DFT results

Compound & Symmetry & Case & Method & Remark & ⟨v$_F$⟩ [×10⁵ m/s] \\
\hline
orthorhombic Al$_3$Zr$_2$ & Fdd2, orthorhombic & r2SCAN-optimized geometry with lattice parameters c < a < b & LAK & - & 4.25 \\
L21 InPd$_2$Y & - & DFT-r2SCAN optimised crystal structure & r2SCAN meta-GGA & the lattice has imaginary phonons at 295 K in one or more functionals & 7.48 \\
tetragonal Ga$_4$La$_3$Cl & I4/mcm, tetragonal & DFT-r2SCAN optimised crystal structure & HSE06 hybrid DFT & - & 5.51 \\
cubic InPtLi$_2$ & F-43m, cubic & DFT-r2SCAN optimised crystal structure & r2SCAN + spin-orbit coupling & - & 9.64 \\